[DFT-LDA] PbSnSeTe [C2, #5] (remark: doubtful: it includes the strain energy of another functional's geometry): energy of formation = -0.33 eV/atom
[DFT (PBEsol)] SnO2 [Fd-3m], (001) surface, 9.0 Å film: theoretical band gap = 1.17 eV; vs lab value: bulk SnO2 (phase not stated): band gap = 3.6 eV (bulk, approximate)
[DFT (PBEsol)] InPdTiZr [P4mm, #99], (110)-oriented surface, 12.8 Å film: surface energy = 1.53 J/m2
[MACE-MPA-0 (machine-learned potential)] Ru2Ti3Hf [Amm2, #38]: volume = 16.0 Å³/atom
[rSCAN] HfWTe2S2 [Cm, #8] (remark: doubtful: it includes the strain energy of another functional's geometry): energy of formation = -0.75 eV/atom
[DFT (PBEsol)] Al4Co5W [P4/mmm, #123], (110)-oriented surface, 5.9 Å film: surface energy = 2.65 J/m2
[DFT (r2SCAN)] YbPb3 [Pm-3m] (remark: doubtful): density of states within about 0.2 eV of the Fermi level = 0.419 states/eV per atom, mean Fermi velocity = 4.778 10⁵ m/s
[hybrid DFT (HSE06)] Ba3Lu2O6 [I4/mmm]: theoretical band gap = 3.89 eV
[r²SCAN-L] Cr2Zr2HfN5 [C2/m, #12], neutral zirconium vacancy defect, 30-atom cell: density of states within about 0.4 eV of the Fermi level = 0.253 states/eV per atom, spin polarisation near the Fermi level = -9.59 %, net spin moment of the cell = 14.95 μB, largest spin moment on one atom = 2.609 μB
[r²SCAN+SOC] monoclinic Nb6C5: density of states within about 0.4 eV of the Fermi level = 0.339 states/eV per atom
[hybrid DFT (HSE06)] MgB7 [C2/m, #12], cadmium atom occupying a boron lattice site (site 2 of 5), 1 in 56: substitution energy = 7.05 eV
[optPBE-vdW] LaIrSn3 [I4mm], (100) surface, 9.5 Å film: work function = 4.22 eV